With GW (G0W0@HSE06), we obtain for CaSrNBr [P6₃mc, #186] (on the lattice of SrCaNI) a calculated minimum direct energy gap of 3.222 eV. Calculations on Al₂GaInN₄ [Pmm2, #25] with B3PW91 yield a calculated minimum direct energy gap of 3.362 eV.